Calculated properties

crystal	space group	system	functional	mean transverse strain [%]
MgHg2Zn3Te6	P3m1	-2.4% uniaxial strain along [0001]	hybrid DFT (HSE06)	0.642